ZrSnSe4, sheet, +2% uniaxial strain in its plane, at right angles to a shortest lattice vector, other dimensions held; GGA-PBE; density of states within about 0.2 eV of the Fermi level: 0.193 states/eV per atom
hexagonal ScNbAs2Cl2 (P-6m2); PBE+D3(BJ); density of states within about 0.2 eV of the Fermi level: 0.648 states/eV per atom
cubic CsBiO3 (Pm-3m); PW91; volume: 17 Å³ per atom
tetragonal Pb2ZrTiO6 (PZT 50/50) (P4/mmm), on the lattice of Ba2ZrTiO6; mBJ; hole mass (harmonic mean over directions): 0.581 m_e
hexagonal Ni8In3Bi (P-6m2); RPBE (remark: doubtful: it includes the strain energy of another functional's geometry); formation energy: 0.1 eV per atom
Ta2Si2CGe3 (Cmm2); DFT-LDA; volume: 16 Å³ per atom
4H-zinc sulfide; GGA-PBE; formation energy: -0.8 eV per atom [expt.: ZnS (sphalerite, F-43m): formation enthalpy -1.0674 eV/atom (298.15 K)]
Li2InSb (P4/mmm), +2.4% biaxial strain in the (001) plane; DFT-LDA; calculated band gap: 0.0 eV
orthorhombic Nb5V2C3N4 (Imm2), -2.4% biaxial strain in the (001) plane; GGA-PBEsol; volume: 10 Å³ per atom
PdPtNi6 (P4/mmm); PET-OMat-S (machine-learned potential) (remark: without LO-TO splitting); highest zone-center phonon frequency: 260 cm⁻¹
orthorhombic EuHg2P4 (Fddd); PBE+U; lattice constant a: 6.454 Å; lattice constant b: 9.233 Å; lattice constant c: 22.28 Å
rhombohedral B6AlP7 (R3m); PET-MAD-S 1.6 (machine-learned potential); bulk modulus: 150 GPa